When Sr3LaSbTe3 (P4/mmm) is calculated with r2SCAN+rVV10 with independent particles and HSE06's gap, where absorption reaches 1 per μm, the absorption onset (α = 1 μm⁻¹) is 0.51 eV.

We ran DFT (r2SCAN) on ordered MgIn<sub>0.5</sub>Ga<sub>0.5</sub> (No. 47) and found that its spectral bandwidth of optical hyperbolicity is 0.00 eV, its C* value in CIELAB colour space is 5, its lightness in CIE L*a*b* colour space is 90, its CIE a* is -4, its b* component in CIE L*a*b* color space is -3 and its smallest principal plasma frequency ħω_p is 7.98 eV.

We ran DFT (r2SCAN) on BiTlCs<sub>2</sub>H<sub>2</sub> (No. 44) and found that its density ρ is 5.78 g/cm³, its decomposition energy (negative if stable) is 47 meV per atom and its cohesion energy is 1.98 eV per atom.

We ran r2SCAN+rVV10 on InSeCl (No. 156) and found that its E<sub>f</sub> is -0.97 eV per atom.

When KNaI2O6 (Pc) (element: K) is calculated with a learned potential, harmonic, on a structure that the potential relaxed and DFT didn't, the frequency of the softest zone-centre optic mode with a machine-learning interatomic potential (negative when imaginary) is 51 cm^-1, the MLIP-predicted frequency of the softest cell-doubling mode (negative for an unstable mode) is 30 cm^-1, the imaginary soft-mode frequency from an ML potential (most negative value, 0 if none) is 0 cm^-1, the highest phonon wavenumber calculated with a machine-learning force field is 850 cm^-1, the first moment of the normalised phonon DOS from a machine-learned potential is 303 cm^-1 and the upper-to-lower edge frequency ratio of the lowest phonon band gap (machine-learning potential, 1 if no gap) is 1.47.

When Bi<sub>4</sub>Pd<sub>4</sub>BaK (No. 99) is calculated with r2SCAN, from the Fermi surface, the directionally averaged Drude plasma energy is 3.48 eV.

When ZnRbP (No. 194) is calculated with r2SCANh, the magnetic moment per atom is 0.00 μ_B/atom.

When Bi<sub>4</sub>BaTe<sub>4</sub> (No. 164) is calculated with r2SCAN+rVV10, the E<sub>f</sub> is -0.57 eV per atom.

When Lu<sub>2</sub>PS (No. 166) is calculated with DFT (r2SCAN), the room-temperature resistivity is 13.9 μΩ cm.

We ran DFT (r2SCAN) on In<sub>3</sub>CuPb<sub>2</sub>Se<sub>7</sub> (No. 8) and found that its high-frequency dielectric constant is 12.22, its lowest optic-mode frequency ω<sub>opt</sub>,min is 22 cm^-1, its ω<sub>max</sub>(Γ) with LO–TO splitting is 215 cm^-1, its refractive index for light polarised along the slowest principal axis is 3.60 and its average Born effective charge of In is 4.12 e.

When Sc<sub>2</sub>CSb (No. 194) is calculated with DFT-PBEsol, the room-temperature resistivity is 26.9 μΩ cm.

When Ti<sub>2</sub>Lu<sub>3</sub>Na<sub>7</sub>O<sub>12</sub> (No. 12) is calculated with hybrid DFT (HSE06), the average volume per atom is 12.2 A^3/atom.